First-principles data

[r2SCAN+D4] BaBiS2F [P4/nmm] (remark: doubtful: it includes the strain energy of another functional's geometry): ΔH_f = -2.0 eV/atom
[DFT-LDA] Au3Ag3In2 [P-6m2, hexagonal]: calculated energy band gap = 0.0 eV
[GGA-PBEsol] TiSSe, two-dimensional crystal: electron effective mass = 0.65 m₀
[GGA-PBEsol] Cd3Se2Te [P3m1, trigonal], (0001) in-plane biaxial strain of +3% (remark: doubtful: the gap is so narrow that the bands may be inverted): directionally averaged hole effective mass (harmonic mean) = 0.159 m₀
[GGA-PBEsol] Mo3AlC2 [P63/mmc]: ΔH_f = -0.1 eV/atom
[GGA-PBEsol] Al3Ti3C4 [P3m1], on the lattice of Hf3Ti3C4: average DOS within approximately ±0.2 eV of the Fermi level = 0.580 states/eV per atom
[GGA-PBE] Pt3TeSSe4, two-dimensional crystal, uniaxially strained by -0.8% along a shortest lattice vector: calculated direct gap E_g,dir = 1.036 eV
[GGA-PBEsol] Au2Ag3Pd3In2 [Pm], Pm order with 42% unlike pairs: D_calc = 12.38 g/cm^3, mean distance to the closest neighbouring atom = 2.759 Å, lattice parameter a = 5.210 Å, lattice constant b = 2.951 Å, c = 11.21 Å, conventional unit cell angle β = 99.52 deg